low-temperature Ni3Sn2, +2% biaxial strain in the (001) plane, other dimensions held by PET-MAD-S 1.6 (machine-learned potential) → E(ε) − E(0) 10.78 meV per atom, average in-plane stress (tensile positive) 5.518 GPa
BaSrHfSnO6 (space group Pmmm, no. 47), +1.6% uniaxial strain along [010] by LDA (remark: doubtful) → hole effective mass (harmonic mean over directions) 1.138 m_e
SnGeO4 (space group Pmn21, no. 31), +4.5% uniaxial strain along [100] by LDA → hole effective mass (harmonic mean over directions) 1.441 m_e
InGaSb2 (space group R-3m, no. 166) by PBE+D4 → DOS within ~0.2 eV of E_F 0.571 states/eV per atom, average v_F 9.031 10⁵ m/s
Zn2SSe (space group P3m1) by rev-vdW-DF2 → formation energy per atom -0.5 eV per atom
PbGa2O4 (space group Ama2, no. 40) by MS2 (remark: doubtful: it includes the strain energy of another functional's geometry) → formation energy per atom -1.6 eV per atom
ScSbSeTe2 (space group C2/m, no. 12) by PBE+D3(BJ) (remark: doubtful: the gap is so narrow that the bands may be crossed or inverted) → calculated E_g^dir 0.082 eV
In4PAs3 (space group R3m, no. 160) by r2SCAN (remark: doubtful: it includes the strain energy of another functional's geometry) → formation energy per atom -0.4 eV per atom
CdHgZn2Te4 (space group P3m1, no. 156) by PET-OMAD-S (machine-learned potential) → C44 14.59 GPa
Al2AsSb (space group R3m, no. 160) by LDA → hole effective mass (harmonic mean over directions) 0.196 m_e, G_H 34.03 GPa, E_VRH 86.59 GPa, C11 114.0 GPa, C12 39.70 GPa
AgIn (space group P-6m2), +2% uniaxial strain along [11-20] by PBE+D3(BJ) → V/N 20 Å^3/atom
W2Mo2S7Te (space group P3m1, no. 156), +2.25% biaxial strain in the (0001) plane by GFN1-xTB (tight binding) → V/N 18 Å^3/atom
MnPtIn (space group P63/mmc) by PBE → V/N 18 Å^3/atom
Sc2In2Al3N7 (space group Cm, no. 8), -2.25% biaxial strain in the (001) plane, other dimensions held by PW91 → calculated E_g^dir 2.730 eV
FeCo2Si6 (space group P-3m1, no. 164) by PBE → DOS within ~0.2 eV of E_F 0.520 states/eV per atom
W3ZrSe8 (space group Pmm2, no. 25) by rev-vdW-DF2 → formation energy per atom -0.6 eV per atom
Pt2InP (space group Pmn21, no. 31) by PBEsol → DOS within ~0.2 eV of E_F 0.313 states/eV per atom
corundum-type gallium oxide by GW (G0W0@PBE) → calculated E_g^dir 4.768 eV; vs measured: smallest direct gap = 5.3 eV (α (corundum))
GaAlAsSb (space group R3m) by LDA (remark: doubtful: the gap is so narrow that the bands may be crossed or inverted) → calculated electronic band gap 0.1 eV
Hf2CrN3 (space group C2/c, no. 15) by MACE-MPA-0 (machine-learned potential) → formation energy per atom -1.3 eV per atom
TiWCu6 (space group Pmm2, no. 25) by EAM (force field) (remark: without LO-TO splitting) → top zone-centre optical mode 287 1/cm
Be5ZnO6 (space group Cm) by LDA → calculated electronic band gap 4.6 eV
SnGe (space group Pmma), +0.75% shear strain between [100] and [010] by PW91 (remark: doubtful) → DOS within ~0.2 eV of E_F 0.119 states/eV per atom
FeSi-type RuGe, +0.75% biaxial strain in the (001) plane by PBEsol → mass density 10.19 g cm⁻³, avg. NN distance r_NN 2.449 angstrom, minimum first-shell coordination distance d_min of Ge 2.449 angstrom, maximum first-shell Ge–neighbour separation r_max 3.027 angstrom, perpendicular strain ε_⊥ along the (001) normal -0.853 %